DFT results

When AlB2-type chromium diboride is calculated with MACE-MPA-0 (machine-learned potential) (remark: without LO-TO splitting), the highest Γ-point phonon frequency is 917 1/cm.